Computed values

AlB5N3P3 [Cm], -1.6% biaxial strain in the (001) plane by PBE+D3(BJ) => calculated minimum direct energy gap 0.790 eV